Computed values

Calculations on SrCo2O3 [Cmmm] with r²SCAN+rVV10 yield a magnetization M of 0.42 μB per atom. Calculations on PdPtCuAl [Fmmm, #69] with HSE06 yield a polycrystalline longitudinal elastic wave velocity v_l of 4.793 km/s, a transverse acoustic velocity v_T in polycrystalline form of 2.368 km/s and a Debye temperature from elastic wave velocities of 330.6 K. With MS1, we obtain for Ta2Ti3WMo10 [Pmmm] (remark: doubtful: it includes the strain energy of another functional's geometry) an enthalpy of mixing ΔH_mix from the P42/mmc end members TaW2Mo5 and TaTi2Mo5 of -27.54 meV/atom. Calculations on VSnS4 [P2/c, #13] with r²SCAN+D3(BJ) yield a unit cell dimension a of 5.805 Å, a b of 7.133 Å and a lattice constant c of 5.996 Å. With HSE06, we obtain for fluorine incorporated on the oxygen sublattice (site 2 of 4) in CuSeO4 [P-1, #2] (1 in 24) a computed occupied-unoccupied gap of 2.110 eV, a net spin magnetisation per cell of 5 Bohr magnetons and a largest local magnetic moment (spin contribution) of 0.781 Bohr magnetons. Calculations on Sc4GeBiTe2 [P2/m, #10] with r²SCAN+SOC yield a density of states within about 0.4 eV of the Fermi energy of 0.380 states/eV per atom. With PBEsol, we obtain for gallium incorporated on the aluminum sublattice in Ru2IrCuAl4 [P4/mmm, #123] (1 in 16) a density of states within about 0.4 eV of the Fermi energy of 0.328 states/eV per atom. With LAK, we obtain for La3Pt3Bi4 [I-43d, #220] a density of states within about 0.4 eV of the Fermi energy of 0.806 states/eV per atom. Calculations on a neutral O vacancy (site 1 of 4) in Pb2HfTiO6 [Cm] (30-atom cell, from the pure elements) with SevenNet-l3i5 (machine-learned potential) yield a defect formation energy of 4.72 eV. Calculations on the (110) surface of ScRhCuAl [F-43m] (8.7 Å film) with SevenNet-0 (machine-learned potential) yield a specific surface energy of 1.22 J/m². Calculations on Sc substituting for Sr in SrCa3O4 [Pm-3m] (1 in 4) with SCAN (remark: doubtful: the moment doesn't fit the electron count, so bands are partly filled on this k-mesh) yield a net spin magnetisation per cell of 0.778 Bohr magnetons and a largest local magnetic moment (spin contribution) of 0.110 Bohr magnetons. With optB86b-vdW, we obtain for a neutral Zr-on-Mg antisite (site 1 of 2) in Mg4ZrNb3N8 [R-3m] (32-atom cell) a density of states within about 0.4 eV of the Fermi energy of 0.331 states/eV per atom.